Crystal & Space group & Functional & Remark & Result \\
\hline
CaFeSn(PO4)3 & R3c & r2SCAN+U & - & maximum local magnetic moment 4.05 μB; spontaneous magnetization 0.00 T; energetic preference for ferromagnetism over the lowest-lying alternative ordering -17 meV per magnetic atom \\
Na4SrLa3Ta2V6O24 & R32 & r²SCAN & the magnetic order is undecided & maximum local magnetic moment 0.93 μB; spontaneous magnetization 0.18 T; magnitude of the spin polarisation of the Fermi-level density of states 100 % \\
VWSn2 & P-3m1 & r²SCAN & the magnetic order is undecided & maximum local magnetic moment 1.47 μB; spontaneous magnetization 0.01 T; magnitude of the spin polarisation of the Fermi-level density of states 9 % \\
LiScNb2Fe4P4 & Pmma & r²SCAN & - & maximum local magnetic moment 2.42 μB; spontaneous magnetization 0.00 T; magnitude of the spin polarisation of the Fermi-level density of states 0.00 %; energetic preference for ferromagnetism over the lowest-lying alternative ordering -17.9 meV per magnetic atom \\
Mg13Cd3Zn2Ni3O21 & Cm & r2SCAN+U & the magnetic order is undecided & maximum local magnetic moment 1.69 μB; spontaneous magnetization 0.17 T; energetic preference for ferromagnetism over the lowest-lying alternative ordering 0.0 meV per magnetic atom \\
Bi2Fe2O5(OH)2 & Cc & r2SCANh & - & maximum local magnetic moment 3.93 μB; spontaneous magnetization 0.00 T; energetic preference for ferromagnetism over the lowest-lying alternative ordering -113 meV per magnetic atom \\
Ti2RuO6 & P42/mnm & r²SCAN & - & maximum local magnetic moment 1.10 μB; spontaneous magnetization 0.00 T; energetic preference for ferromagnetism over the lowest-lying alternative ordering -15 meV per magnetic atom \\
BaVAg6 & P4/nmm & r²SCAN & - & maximum local magnetic moment 2.62 μB; spontaneous magnetization 0.00 T; magnitude of the spin polarisation of the Fermi-level density of states 0.00 %; energetic preference for ferromagnetism over the lowest-lying alternative ordering -75 meV per magnetic atom \\